First-principles data

1. Sn4Ge6S2Te5Se3 [No. 6]: r²SCAN (remark: doubtful: so small a gap may close between the k-points) onset of strong absorption (10 per μm) 0.859 eV, reflectance at 589 nm 67.19 %, refractive index at 589 nm 4.590, extinction coefficient at 589 nm 4.972, refractive index at 193 nm 1.241, extinction coefficient at 193 nm 1.897
2. Sn2Pb2GeSTe4 [No. 44]: r²SCAN onset of strong absorption (10 per μm) 1.104 eV, reflectance at 589 nm 59.66 %, refractive index at 589 nm 4.411, extinction coefficient at 589 nm 3.803, refractive index at 193 nm 1.182, extinction coefficient at 193 nm 1.752